Calculated properties

## ordered Hf0.5Zr0.5O2 (#4), Zr-site Ca (Ca_Zr), chemically ordered alloy
DFT-HSE06 results
distance from the Ca atom to its nearest neighbour, O (charge 0): 2.13 Å
displacement of the Ca atom from the lattice site (charge 0): 0.24 Å
distance from the Ca atom to its nearest neighbour, O (charge -2): 2.19 Å
displacement of the Ca atom from the lattice site (charge -2): 0.05 Å